gadolinium hexaboride (100) surface (Pm-3m), terminated by a half layer of Gd over B; r²SCAN; displacement of surface gadolinium atoms away from the middle of the slab -0.39 angstrom
La3BeVS7 (P63), (10-10) surface, ending in La over S, S and BeS, from the bulk band edges; HSE06; E_vac − E_CBM 1.81 eV